Simulation summary

1. GaN(0001) at an F coverage of 3/4 relative to the outermost Ga atoms, recoil ejection of F from the surface, PKA: F with 2 F–Ga bonds to the surface, depth from topmost atom: 0.50 Å, E_PKA = 6.17 eV, direction: outward normal, cell: 1.05 nm², temperature: 0 K, one trajectory: r2SCAN molecular dynamics F rise (t = 6.99 fs) 0.54 Å, F rise (t = 14.96 fs) 1.07 Å, F rise (t = 22.93 fs) 1.51 Å, F rise (t = 34.74 fs) 2.04 Å, F rise (t = 49.34 fs) 2.57 Å
2. single Co adatom on the Mo(110) surface alloy with 25 at.% Cu in the outermost layer: transition-state theory on RPBE (remark: not checked against measurements; functionals disagree on its spin; the added element's arrangement is assumed; the prefactor is assumed, and may be tenfold off) exchange frequency per pathway with a surface atom at 25 °C 0.39 s⁻¹, exchange frequency per pathway with a surface atom at 100 °C 220 s⁻¹, exchange frequency per pathway with a surface atom at 250 °C 330000 s⁻¹, exchange frequency per pathway with a surface atom at 400 °C 2e+07 s⁻¹
3. gas-phase protonolysis WO2Cl2 + CH3CH(CH3)OH → WO2(CH3CH(CH3)O)Cl + HCl: ωB97M-V//ωB97X-D3(BJ) Eckart transmission coefficient for the highest-energy transition state at 100 °C 1.4, Eckart transmission coefficient for the highest-energy transition state at 200 °C 1.2, Eckart transmission coefficient for the highest-energy transition state at 300 °C 1.2, Eckart transmission coefficient for the highest-energy transition state at 400 °C 1.1
4. adsorbate-free Rh(111), band of the bend of CH bonded to two C and Ru (the 6th highest in wavenumber of 6 such; 3 modes per cell) at the reacting site after the step RuCp2 → Ru(C5H5)* + C5H5*, A_cell = 1.0 nm²: r2SCAN+rVV10 (remark: the product may have lower forms) portion of the band attributable to the stated motion 72 %
5. product complex of the gas-phase ligand exchange TiH2CpCl + SiH4 → TiH3Cp + SiH3Cl, spin multiplicity 1: ωB97X-D3(BJ) d(Si–Cl) for the bond formed by the reaction 2.09 Å, Mayer bond order of the Si–Cl bond formed in the reaction 1.10
6. SiH2Cl2 on silicon-terminated CoSi2(111) with a pre-existing 1,4-diisopropyl-1,4-diazabutadiene (iPr-DAD) coverage of 0.7 per nm², 1.49 nm² cell, iPr-dad: 1,4-diisopropyl-1,4-diazabutadiene: rev-vdW-DF2 Cl–Si bond length in the adsorbate 2.06 Å, Si–H bond length in the adsorbate 1.48 Å
7. Si–O bond cleavage in Si(OSiH3)F2-OSiH3 (a cluster model of SiO2) by HF2⁻ in aqueous solution, 6 extra explicit H2O, [etchant] = 1 M, associative pathway: LC-ωPBE-D3(BJ)/SMD//B3LYP-D4 (remark: this method missed its lab check; in ωB97M-V/SMD it lies below a neighboring minimum, so is no barrier from that side) TS3 free energy referenced to the free reactants (H transfer, 25 °C) -0.8 kJ mol⁻¹
8. rhombohedral YOF (R-3m, rhombohedral), substitutional gold impurity at the yttrium site (Au_Y): DFT-r2SCAN dNN(Au–O) at q = -4 2.66 Å, off-centre displacement of the Au atom at charge -4 1.08 Å
9. otherwise H-covered Si(110), band of the Si-H stretch of SiH bonded to Ge and two Si (2 modes per cell) at the reacting site after the step Si2H6(g) → Si2H5* + H* (at two bonded surface atoms (bare Si and bare Ge)), 1.3 nm² cell: DFT-PBEsol (remark: not checked against measurements; the product may have lower forms; rough, from few k-points) IR intensity per cell summed over both in-plane directions 100 km/mol
10. monolayer MoS2 containing F_S substitutional defects at 1.4 nm⁻², recoil ejection of F from the surface, outward normal impulse on the fluorine atom, bound to the surface via 3 molybdenum neighbors and recessed 0.27 Å from the highest atom, 1.40 nm² simulation cell at 0 K: r2SCAN+rVV10 on r2SCAN geometries (remark: not checked against measurements) rigid dissociation energy for loss of neutral F (no atoms relaxed) 4.64 eV
11. SiO2 (P4_12_12, tetragonal), α-cristobalite, uniaxial tension along [110], other stresses relaxed: DFT-r2SCAN (remark: the structure may change to another form before the highest stress; past the first instability in r2SCAN) volume strain εV in tension at ε = 52.5% 33.5 %, volume strain εV in tension at ε = 53.8% 34.5 %
12. amorphous Ga-Zn oxide (Ga:Zn = 2:1), Zn atom (bonded to 4 O; 3.40 Å from the defect) at interstitial H (charge -1; as H on metal; nearest metals Ga at 1.6 Å, Zn at 1.8 Å, Ga at 3.0 Å, Ga at 3.1 Å and Ga at 3.2 Å): DFT-r2SCAN (remark: such values missed their lab check; a learned potential made the glass; usually not the lowest form at this charge; includes a lasting rearrangement of the glass) zinc-67 quadrupolar coupling C_Q -34.9 MHz, asymmetry parameter of the nuclear quadrupole interaction 0.41
13. elementary step *SiH2F2 → *SiH2F + *F on the Ni/Si-terminated (010) facet of NiSi in the cell setting with b < a < c: harmonic transition-state theory on r2SCAN+rVV10//rev-vdW-DF2 (remark: the same calculation in rev-vdW-DF2 missed its lab check on barriers) base-10 logarithm of the forward reaction rate constant in s⁻¹ at 200 °C 4.9, base-10 logarithm of the forward reaction rate constant in s⁻¹ at 300 °C 6.3, base-10 logarithm of the forward reaction rate constant in s⁻¹ at 400 °C 7.3, log₁₀ of the surface reaction probability per collision from the gas phase at 300 °C -1.5
14. gaseous Ni(SiCl3)Cl: PBE0-D3(BJ)//ωB97X-D3(BJ) singlet–triplet gap (ET − ES) 12.8 kJ mol⁻¹
15. pristine RuAl(110), Pt atom (bonded to 4 C, and to 2 Ru and Al of the surface) of intact adsorbed Pt(MeCp)Me3, surface concentration Γ = 1.00 nm⁻²: PBEsol ΔSCF on r2SCAN+rVV10 geometries (remark: its lab check passed, but had no case like this; partly dissociated, with a bond stretched by over 18%; its calibration, in a metal, may not carry over; at best metastable, as a reacted form is lower; less sure for a transition metal in a compound) Pt 4f7/2 binding energy (referenced to the Fermi level, calibrated to one measured line) 72.19 eV
16. AlN(0001) surface with 3/4 of the topmost Al atoms terminated by OH and the remaining 1/4 by H2O, B atom (bonded to 3 Cl, and to O of the surface) of intact adsorbed BCl3, surface concentration Γ = 1.00 nm⁻²: HSE06 ΔSCF on r2SCAN+rVV10 geometries (remark: its lab check passed, but had no case like this; the slab has an unscreened polarization field; the surface is metastable, as it has a lower form; the slab's own field lowers the top's lines by roughly 0.55 eV against the substrate's; a bond of the surface opens) binding energy Eb of the boron 1s level with respect to the vacuum level of the surface without adsorbates (calibrated to one measured line) 197.46 eV
17. breaking of the silicon-silicon bond in Si(OH)3-SiH2SiH3 (a molecular model of silicon) by the OH⁻ ion in water, 3 extra explicit H2O, [etchant] = 1 M, associative pathway: PBE0-D3(BJ)/SMD//B3LYP-D4 (remark: this method missed its lab check) reactant-complex free energy at 25 °C, referenced to the free reactants -20.4 kJ mol⁻¹, ΔG of TS1 for Si-O bond formation at 25 °C with respect to the separate reactants 35.0 kJ mol⁻¹, Gibbs energy change from the separated reactants to the first intermediate (adduct) at 25 °C 10.4 kJ mol⁻¹, relative Gibbs energy of TS2 (Si-Si cleavage, 25 °C, separated reactants = 0) 17.1 kJ mol⁻¹, relative Gibbs energy ΔG of INT2 (bond cleaved, incoming group bound to the central atom, 25 °C, separated reactants as zero) -27.9 kJ mol⁻¹, TS3 free energy referenced to the free reactants (H transfer, 25 °C) -20.3 kJ mol⁻¹
18. a-In-Ga-O (cation ratio In:Ga = 1:5), O atom (bonded to 2 In and 2 Ga at 1.88 to 2.42 Å), quenched structure 6, no defects: LAK on r2SCAN geometries (remark: such values missed their lab check; a learned potential made the glass) C_Q (e²qQ/h) of ¹⁷O 3.37 MHz
19. Co (Fm-3m), solute In on the (111) surface, unreconstructed, with the B step (close-packed, with a triangular microfacet), on the vicinal (332) surface with terraces 11.3 Å wide, one In per 7.3 Å of step, with In in place of a top-layer Co atom in the terrace's middle: r2SCAN+rVV10 on rescaled PBEsol geometries magnetic moment on the In atom 0.1 μ_B
20. Ru (P6_3/mmc, hexagonal), ordered substitutional alloy with Ni occupying 1/16 of the Ru sites, charge-neutral Ru15Ni cell with P-6m2 symmetry, under [0001] uniaxial tensile stress, remaining stresses zero: DFT-PBEsol (remark: not checked against measurements; earlier instabilities weren't tested; the pure host has one before its peak) ideal tensile strength (ITS, first local maximum in true stress) 39.8 GPa, engineering strain corresponding to the ideal tensile strength 11.2 %, change in ideal tensile strength relative to the pure host -16.5 %
21. a single P adatom on bare monoclinic HfO2(-111): transition-state theory on HSE06//r2SCAN+rVV10 with r2SCAN+rVV10's prefactor (remark: the same calculation in r2SCAN+rVV10 missed its lab check on barriers) jump rate per path in the next-easiest direction after the easiest at 25 °C 2.4e-17 s⁻¹, jump rate per path in the next-easiest direction after the easiest at 100 °C 1.8e-11 s⁻¹, jump rate per path in the next-easiest direction after the easiest at 250 °C 8.9e-05 s⁻¹, jump rate per path in the next-easiest direction after the easiest at 400 °C 0.46 s⁻¹
22. gas-phase reaction of Co(CO)3 with HBr giving the oxidative-addition product CoHBr(CO)3: ωB97X-D3(BJ) net charge on the Co atom in reactant 1 by Hirshfeld partitioning 0.06 e, length of the reacting Br–H bond in the second reactant 1.42 Å, Mayer bond order (MBO) of the reactive Br–H bond in the second reactant 0.99, Hirshfeld charge of the bromine atom in the second reactant -0.10 e
23. MoSi2 (I4/mmm, tetragonal), F_i diffusion: RPBE on rescaled r2SCAN geometries (remark: not checked against measurements) migration barrier for 3D diffusion without ZPE correction 0.62 eV, migration energy Em for three-dimensional diffusion including r2SCAN ZPE 0.61 eV
24. Si-N bond breaking by H2O in the water-solvated Si(OH)3-N(CH3)SiH3 cluster model of SiCN, microsolvated by 3 additional waters, in pure water, associative channel: ωB97M-V/SMD//B3LYP-D4 (remark: this method missed its lab check; ωB97M-V's Si-N barriers are far below those from measured etch rates) gas-phase electronic contribution to ΔG‡ at 25 °C 61.0 kJ mol⁻¹, contribution of implicit solvation to the free energy of activation at 25 °C -31.2 kJ mol⁻¹, ZPE correction to the activation free energy at 25 °C 8.0 kJ mol⁻¹, thermal enthalpy term ΔH‡_therm of the Gibbs energy of activation at 25 °C -1.7 kJ mol⁻¹, entropy term (-TΔS) of the free energy barrier at 25 °C 44.4 kJ mol⁻¹
25. CoTi (Pm-3m, cubic), carbon in an interstitial position (C_i), ground-state configuration, C adjacent to 2 Co and 4 Ti: DFT-r2SCAN (remark: run without spin, though r2SCAN and PBEsol would make the crystal ferromagnetic) Bader charge on C -1.64 e, QTAIM atomic basin volume of C 10.1 Å³
26. amorphous In-Ga-Zn-O (In:Ga:Zn = 2:3:1), Ga atom (bonded to 4 O; 2.86 Å from the defect) at interstitial H (charge +1; as a hydroxyl; nearest metals Ga at 2.3 Å, Ga at 2.5 Å, Ga at 2.5 Å, Ga at 2.9 Å and Zn at 3.0 Å): DFT-r2SCAN (remark: not checked against measurements; a learned potential made the glass; includes a lasting rearrangement of the glass; without the cell's charged background, about 0.2 eV higher per unit of positive charge; with the core hole its sign may differ) Ga 1s XPS binding energy shift (initial-state approximation) referenced to the mean of all Ga sites in the defect-free film 0.23 eV, change in the atom's initial-state Ga 1s binding energy on introducing the defect -0.01 eV
27. bromellite (BeO), boron–boron complex (B_Be–B_Be), charge 0, C1 symmetry, atom: the defect's B with the shorter distance to its nearest O, with 3 O and 1 B as neighbours: DFT-r2SCAN largest eigenvalue of the on-site force-constant matrix (all other atoms held fixed) 40.5 eV/Å², on-site IFC (intermediate axis, other atoms fixed) 23.6 eV/Å², self-force constant along the softest principal axis with the rest of the lattice frozen 18.5 eV/Å²
28. amorphous In-Ga-Zn oxide (In:Ga:Zn = 3:2:1), Ga atom (neighbours O at 1.87, 1.90, 1.93, 1.97 and 1.98 Å; nearest metal In at 2.98 Å; 2.38 Å from the defect) at interstitial H (charge +1; as a hydroxyl; nearest metals Ga at 2.4 Å, In at 2.6 Å, Ga at 2.7 Å, Ga at 3.1 Å and Ga at 3.2 Å): DFT-r2SCAN (remark: such values missed their lab check; a learned potential made the glass; includes a lasting rearrangement of the glass; the sign means little, as η is near 1) ⁷¹Ga quadrupolar coupling constant C_Q 13.5 MHz, asymmetry parameter of the nuclear quadrupole interaction 0.94
29. [Ce(C6H5O7)(OH)(H2O)4]⁻ anion in water, distorted dodecahedral, doublet, ligand bound by 1 alcohol OH and 2 carboxyl O, protonated at coordinated alcohol O; ligand, in any protonation state: citrate: ωB97M-V/SMD//B3LYP-D4 with no outer waters highest occupied orbital eigenvalue εH -8.254 eV, LUMO energy (may be a diffuse state) 0.500 eV, continuum-model energy of solvation -478.1 kJ mol⁻¹, magnitude of the dipole moment with the center of mass as origin 25.60 D
30. amorphous In-Ga-Zn-O (In:Ga:Zn = 1:3:6), O atom (bonded to 2 Ga and 1 Zn; 2.85 Å from the defect) at an O vacancy (charge +2; the missing O was bonded to 1 Ga and 2 Zn; nearest metals Zn at 2.3 Å, Zn at 2.4 Å, Zn at 2.9 Å, Ga at 3.0 Å and Ga at 3.1 Å): DFT-r2SCAN (remark: such values missed their lab check; a learned potential made the glass; includes a lasting rearrangement of the glass) C_Q (e²qQ/h) of ¹⁷O 4.29 MHz, asymmetry parameter of the nuclear quadrupole interaction 0.37
31. Hf (P63/mmc), dissolved Cr: DFT-r2SCAN (remark: this method missed its lab check) Q_int (equilibrium, from the most stable site) 2.30 eV
32. MgZn3Se4 (P-43m, cubic), substitutional carbon impurity at the selenium site (C_Se), atomically ordered alloy: r2SCAN with HSE06 band edges (remark: a further charge may be stable) lowest stable charge state -2 e